Simulation summary

At the rev-vdW-DF2 level, CHCCHCHC on the (10-11) surface of ruthenium shows a minimum bond length from adsorbed-species carbon to surface ruthenium of 2.02 Å, a largest C-C bond length inside the adsorbate of 1.46 Å and a d<sub>max</sub>(C-H) within the adsorbate of 1.10 Å.